Formula & Space group & System & Method & Remark & Result \\
\hline
MgZn6O7 & R3m, rhombohedral & - & PBEsol & - & E_form -1.63 eV/atom \\
double perovskite Sr2LuNbO6 (010) surface & - & t_film = 5.8 Å & PBEsol & - & specific surface energy 1.08 J m-2 \\
Cs2PbF6 & P-3m1, trigonal & neutral V_Cs, 27-atom supercell & optPBE-vdW & - & net spin magnetic moment per cell 1 Bohr magnetons; largest single-site spin moment (m_max) 0.085 Bohr magnetons \\
SrIn2I4 (100) surface & C2/m, monoclinic & t_film = 6.1 Å & HSE12 & - & electron affinity χ 2.90 eV \\
MoIn2SbO8 & Cmmm, orthorhombic & neutral V_O (next to 2 In and 1 Sb), 24-atom supercell & optPBE-vdW & not the ground state; doubtful: the moment doesn't fit the electron count, so bands are partly filled on this k-mesh & net spin magnetic moment per cell 1.783 Bohr magnetons; largest single-site spin moment (m_max) 0.677 Bohr magnetons \\
ZrAg4 & C2/m & - & PBEsol & doubtful: it relaxed to a cell whose proportions differ from the given one's by over 8% & Debye temperature from elastic wave velocities 243.6 K \\
Fe5CoNi4 & P4/m & - & PBEsol & - & mean atomic volume 10.8 Å³/atom \\
RbBa2TaO5 (010) surface & Immm, orthorhombic & t_film = 12.9 Å & r2SCAN & - & specific surface energy 0.83 J m-2 \\